Task: estimate the MACE-MPA-0 (machine-learned potential) result for hexagonal BaBi intermetallic (P6₃/mmc).
Answer: E_f -0.88 eV/atom

Q: What does rVV10 give for monoclinic C₁₀H₁₀Br₂N₂Pd (C2/m) (-3% (100) biaxial strain) (remark: doubtful)?
A: The effective mass of electrons is 1.91 m_e.

Task: estimate the PET-OMat-S (machine-learned potential) result for TaAg2Al2Ge (I4/mmm).
Answer: lowest zone-centre optic mode frequency (negative when imaginary) -37.37 cm-1

Task: estimate the r2SCAN result for CsCl-type CoSi (Pm-3m) (-1.6% uniaxial strain along [001]).
Answer: net magnetization 0.45 μB/atom

Q: What does PBEsol give for rhombohedral AgInSn intermetallic (R3m)?
A: The E_f is 0.05 eV/atom.

Task: estimate the r2SCAN result for BaAl2HfO6 (R-3).
Answer: median of the optical transition energies 11.23 eV

Q: What does HSE06 give for orthorhombic yttrium scandium indium nitride (YSc₂In₂N₅) (Immm)?
A: The calculated band-gap energy is 2.17 eV.

Task: estimate the r2SCAN result for Au3Cu7 (C2/m) (+2.4% uniaxial strain along [100]).
Answer: longest Au–neighbour distance in the first coordination sphere 2.832 Å and ⟨ε_⊥⟩ -0.890 %

Task: estimate the PBEsol result for monoclinic Au₂CuSn₄ intermetallic (C2/m) (+4.5% (010) biaxial strain).
Answer: density of electronic states g(E) within roughly 0.2 eV on either side of the Fermi level 0.381 states/eV per atom and average of the two in-plane principal stresses (tension taken as positive) 3.433 GPa

Task: estimate the MACE-MPA-0+D3(BJ) (machine-learned potential) result for rhombohedral CsLiO₈BrCl (R3m).
Answer: atomic volume 17.1 Å³ per atom

Q: What does PET-OMat-S (machine-learned potential) give for Nb2TaMo6 (C2/m) (-4.5% uniaxial strain along [100])?
A: The atomic volume is 16.3 Å³ per atom.

Q: What does PET-OMAD-S (machine-learned potential) give for monoclinic Zn₃Se₂S (Pm)?
A: The atomic volume is 21.3 Å³ per atom.

Task: estimate the vdW-DF-cx result for monoclinic PdSBr (C2/m) (+3% (001) biaxial strain).
Answer: energy relative to the unstrained structure 8.744 meV/atom and average of the two in-plane principal stresses (tension taken as positive) 2.008 GPa

Task: estimate the r2SCAN result for Sc2CrNi9 (P4/mmm) (on the lattice of Sc2CrPt9).
Answer: calculated band-gap energy 0.00 eV

Q: What does PBEsol give for Mn2CuGa (F-43m)?
A: The crystallographic density D_x is 8.274 g cm⁻³, the average nearest-neighbor distance ⟨d_NN⟩ is 2.512 Å, the unit cell dimension a is 5.801 Å and the average distance from the Ga site to its 8 nearest neighbors is 2.512 Å.

Task: estimate the LDA result for trigonal cobalt aluminum silicide (Co₂AlSi₂) (P-3m1).
Answer: single-crystal elastic constant C33 449.1 GPa, single-crystal elastic constant C44 89.46 GPa, ν_H 0.266, polycrystalline longitudinal sound velocity 7.833 km s⁻¹, transverse elastic wave velocity in the polycrystal 4.426 km s⁻¹ and Debye temperature from elastic constants 645.4 K